Computed values

crystal & symmetry & system & functional & remark & WF [eV] \\
\hline
Pd$_{6}$Cu$_{2}$Ge(0 0 1) & #12 & 15.4 Å film & r2SCAN+SOC & - & 4.40 \\
SnAs & - & (10-10) film, about 10 Å thick & HSE & - & 4.85 \\
BaAuNiSn$_{2}$ & - & slab model of the (100) surface, about 9 Å thick (on the ordered crystal's own axes), with Si for the outermost Sn & GGA-PBEsol & - & 3.70 \\
AlSnS$_{2}$(11$\bar{2}$0) & #166 & 3.5 Å film & r²SCAN & - & 5.00 \\
Mg$_{4}$Rh$_{2}$PtAu(10$\bar{1}$0) & #166 & 6.4 Å film & r2SCAN+SOC & - & 4.07 \\
Ir$_{3}$Rh & - & slab model of the (0001) surface, about 11 Å thick, with Cu for the outermost Ir & GGA-PBEsol & - & 4.92 \\
TiPdP & - & slab model of the (001) surface, about 11 Å thick (on the ordered crystal's own axes), with Hf for the outermost Ti & r²SCAN & - & 3.76 \\
MnFe$_{2}$Ga(1 1 0) & #225 & 4.0 Å film & PBEsol+SOC & not the ground state; doubtful: the run may have ended in a false, metastable or unconverged electronic or spin state & 4.76 \\
CrIr(11$\bar{2}$0) & #187 & 9.3 Å film & GGA-PBEsol & - & 4.75 \\
YNiGe$_{2}$(1 0 0) & #63 & 8.1 Å film & LDA & - & 4.13 \\
Au$_{5}$Zn$_{2}$Ga$_{2}$(0 0 1) & #12 & 10.5 Å film & GGA-PBEsol & - & 4.46 \\
Ag$_{3}$Cu$_{2}$(1 1 0) & #99 & 6.1 Å film & r2SCAN+D3(BJ)+SOC & - & 4.43 \\